DFT results

Calculations on the band of the symmetric Zr-C stretch of CH bonded to two C and Zr (mixed with the skeletal bend at Zr bonded to five C, two N and O; one mode per cell) at the reacting site after the step O-SiMe3* + ZrCp(NMe2)3 → O-Zr(C5H5)(NMe2)2* + SiMe3(NMe2) (earlier: SiMe3(NMe2) binds at O-H and loses NMe2 as HNMe2) on α-cristobalite SiO$_{2}$(101) with a single-silanol density of 4.9 nm⁻² (slab model with a cell area of 1.6 nm²) with r²SCAN+rVV10 (remark: not checked against measurements; the product may have lower forms; less sure, as it couples to atoms that were held) yield an infrared band strength per cell for out-of-plane polarisation of 0.4 km/mol.

Calculations on the band of the bend of CH bonded to two C and Ru (mixed with the C-C stretch of CH bonded to two C and Ru; the 3rd highest in wavenumber of 5 such; 6 modes per cell) at the reacting site after the step RuCp2 → C10H9Ru* + H* (RuCp2 dissociates at a C-H bond of a ring) on Ru(0001) covered by a quarter monolayer of hcp-hollow O in a (2×2) structure (slab model with a cell area of 1.0 nm²) with DFT-PBEsol (remark: not checked against measurements; the product may have lower forms) yield an infrared band strength per cell for out-of-plane polarisation of 2.5 km/mol.

With rev-vdW-DF2, we obtain for the band of the Hf-Cl stretch of Cl bonded to Hf (mixed with the motion of the slab's own bonds; the lower in wavenumber of 2 such; 2 modes per cell) at the reacting site before the step HfCl3* → HfCl2* + Cl* (earlier: HfCl4 dissociates at its bond to Cl) on p(2×2) buckled-dimer reconstruction of clean Si(100) (slab model with a cell area of 1.2 nm²) (remark: not checked against measurements; less sure, as it couples to atoms that were held) an infrared band strength per cell for out-of-plane polarisation of 3.0 km/mol.

With DFT-PBEsol, we obtain for the band of the rock of NH2 bonded to Hf and N (mixed with the twist of NH2 bonded to Hf and N; one mode per cell) at the reacting site after the step N-HfCl3* + N2H4 → N-HfCl2(NHNH2)* + HCl (earlier: HfCl4 binds at N-H and loses Cl as HCl) on (0001) surface of β-Si$_{3}$N$_{4}$ bearing 6.0 NH$_{2}$ and 6.0 NH per square nanometer (slab model with a cell area of 1.5 nm²) (remark: not checked against measurements; the product may have lower forms; less sure, as it couples to atoms that were held) an infrared band strength per cell for out-of-plane polarisation of 0.7 km/mol.

Calculations on the band of the Ge-Si stretch of SiH2 bonded to C and Ge (one mode per cell) at the reacting site after the step SiH3CH3(g) → SiH2CH3* + H* (at the two atoms of one dimer (bare Ge and bare Ge)) on Ge(001)-2×1 surface without adsorbates (slab model with a cell area of 2.6 nm²) with DFT-PBEsol (remark: not checked against measurements; the product may have lower forms) yield an infrared band strength per cell for out-of-plane polarisation of 0.0 km/mol.

Calculations on the band of the scissor of NH2 bonded to two Mo (one mode per cell) at the reacting site after the step NH3 → NH2* + H* (NH3 dissociates at a bond to H) on O/Mo(110) (2×1), 0.5 ML in threefold hollow sites (slab model with a cell area of 1.1 nm²) with r²SCAN+rVV10 (remark: not checked against measurements; the product may have lower forms) yield an infrared band strength per cell for out-of-plane polarisation of 33 km/mol.

Calculations on the band of the Si-O stretch of O bonded to Hf and Si (mixed with the Hf-O stretch of O bonded to Hf and Si; one mode per cell) at the reacting site after the step O-H* + HfCl4 → O-HfCl3* + HCl on Si$_{0.5}$Ge$_{0.5}$(100) dimer row with OH on Si and H on Ge in every dimer, alternating side to side (slab model with a cell area of 1.2 nm²) with DFT-PBEsol (remark: not checked against measurements; one random arrangement of the alloy; the product may have lower forms; rough, from few k-points) yield an in-plane IR intensity per cell (x + y) of 360 km/mol.

Calculations on the band of the bend of OH bonded to Ga and In (the 5th highest in wavenumber of 5 such; one mode per cell) at the reacting site after the step O-SiH2(NEt2)* + H2O → O-SiH2(OH)* + HNEt2 (earlier: SiH2(NEt2)2 binds at O-H and loses NEt2 as HNEt2) on amorphous InGaZnO4 with 6.9 OH per nm² (1.2 nm² cell) with r²SCAN+rVV10 (remark: not checked against measurements; one small patch, and a learned potential made the glass; the product may have lower forms) yield an infrared band strength per cell for out-of-plane polarisation of 17 km/mol.

With r²SCAN+rVV10, we obtain for the band of the C-C stretch of CH bonded to two C and Ru (mixed with the bend of CH bonded to two C and Ru; C-C stretch of CH2 bonded to two C; the higher in wavenumber of 2 such; one mode per cell) at the reacting site after the step O-H* + Ru(EtCp)2 → O-Ru(EtCp)* + EtCpH on hydroxylated α-Al2O3(0001), with 15.3 bridging OH per nm² (1.4 nm² cell) (remark: not checked against measurements; the product may have lower forms) an infrared band strength per cell for out-of-plane polarisation of 0.0 km/mol.

With r²SCAN+rVV10, we obtain for the band of the bend of SH bonded to three Zn (the lower in wavenumber of 2 such; one mode per cell) at the reacting site after the step S-H* + HfCl4 → S-HfCl3* + HCl on sphalerite-type ZnS(110) with a 2:1 mix of molecular and dissociated (SH + H) H$_{2}$S, totaling one molecule per surface Zn (slab model with a cell area of 1.2 nm²) (remark: not checked against measurements; the product may have lower forms; less sure, as it couples to atoms that were held) an infrared band strength per cell for out-of-plane polarisation of 2.0 km/mol.

With r²SCAN+rVV10, we obtain for the band of the bend of SiH bonded to two Ge and Si (mixed with the bend of SiH bonded to three Ge; the higher in wavenumber of 2 such; one mode per cell) at the reacting site before the step H* + H* → H2(g) (at neighbouring atoms of two dimers in one row (Si-H and Si-H)) on otherwise clean Si0.25Ge0.75(001)-2×1 (slab model with a cell area of 2.5 nm²) (remark: not checked against measurements) an infrared band strength per cell for out-of-plane polarisation of 0.0 km/mol.

Calculations on the band of the O-H stretch of OH bonded to Hf (one mode per cell) at the reacting site before the step O-H* + InMe3 → O-InMe2* + CH4 on hydroxyl-terminated monoclinic HfO$_{2}$($\bar{1}$11) with 2.3 terminal and 2.3 bridged OH per nm² (slab model with a cell area of 1.3 nm²) with DFT-PBEsol (remark: not checked against measurements) yield an infrared band strength per cell for out-of-plane polarisation of 10 km/mol.

With r²SCAN+rVV10, we obtain for the band of the O-H stretch of weakly hydrogen-bonded OH bonded to Hf and three Mg (the higher in wavenumber of 2 such; one mode per cell) at the reacting site after the step O-H* + Hf(NMe2)4 → O-Hf(NMe2)3* + HNMe2 on MgO(111) hydroxylated to 13.1 bridging OH per nm² (slab model with a cell area of 0.9 nm²) (remark: not checked against measurements; the product may have lower forms) an infrared band strength per cell for out-of-plane polarisation of 5.5 km/mol.

Calculations on the band of the rock of CH3 bonded to N (the 2nd highest in wavenumber of 4 such; one mode per cell) at the reacting site after the step SiMe3(NMe2) → SiMe3* + NMe2* on clean (111) surface of aluminum (slab model with a cell area of 1.1 nm²) with rev-vdW-DF2 (remark: not checked against measurements; the product may have lower forms) yield an infrared band strength per cell for out-of-plane polarisation of 1.3 km/mol.